Simulation summary

Calculations on the Hf_{Y} defect in cubic Y2O3 (+1 charge state, on the yttrium site with 6 oxygen neighbors between 2.25 and 2.33 Å) with r2SCAN (remark: such values missed their lab check, which had only other elements) yield an initial-state Y 3d binding-energy shift from the perfect crystal (mean over 6 atoms 3.5 Å from the defect's centre) of 0.35 eV and an initial-state Y 3d binding-energy shift from the perfect crystal (one atom 4.0 Å from the defect's centre) of 0.29 eV.